First-principles data

rhombohedral MgHf(SO₄)₃ (space group R3c) by r²SCAN => theoretical Eg 5.48 eV
orthorhombic Sc₃TaN₄ (space group Cmmm) by r²SCAN => theoretical Eg 0.00 eV